GaP2 in Pa-3 by HSE12s → calculated energy gap 0.0 eV
Ti2SSeTe2 in Pm, on the lattice of Hf2SSeTe2 by HSE06+D3(BJ) (remark: doubtful: the gap is so narrow that the bands may be crossed or inverted) → calculated energy gap 0.1 eV
rhombohedral YScO$_3$ in No. 148 by PBEsol0 → calculated energy gap 6.9 eV [experiment: YScO3 (phase not stated): band gap = 5.8 eV (film, co-sputtered on Ge)]
Hg6SeSTe4 in C2, monoclinic by DD-RSH-CAM+SOC → calculated energy gap 1.5 eV
trigonal RuV$_2$NbN$_4$ in No. 156 by HSE12s → calculated energy gap 0.0 eV
monoclinic ordered In$_{0.5}$Al$_{0.5}$S in No. 15 by SG4 → calculated energy gap 0.2 eV
Li2VI3F in Immm by PBEsol → calculated energy gap 0.0 eV
rhombohedral Fe$_3$ZnY$_2$ in No. 166 by HISS → calculated energy gap 0.0 eV
orthorhombic TiSe in No. 62 by r²SCAN+D3(BJ)-ATM+SOC → calculated energy gap 0.0 eV
orthorhombic MgRh$_5$ in No. 65 by HSE06 → calculated energy gap 0.0 eV
zinc-blende GaAs, shear strain of +1.5% between the [110] and [001] directions by HSE06 → calculated energy gap 1.3 eV [experiment: unstrained GaAs (sphalerite, F-43m): band gap = 1.43 eV (at Γ)]
cubic TaTl$_3$Te$_4$ in No. 217 by HSE06 → calculated energy gap 2.1 eV
AuCuGa2O4 in P-6m2, at 8 GPa by LMBJ → calculated energy gap 1.2 eV
orthorhombic YGe$_3$ in No. 63, -2% uniaxial strain parallel to [010] by HSE06 → calculated energy gap 0.0 eV
cubic IrPTe in No. 198, in the unit cell of IrAsTe by LAK → calculated energy gap 1.4 eV
tetragonal B$_2$PSb in No. 115, shear strain of +2.25% between the [110] and [001] directions by HSE06 → calculated energy gap 1.2 eV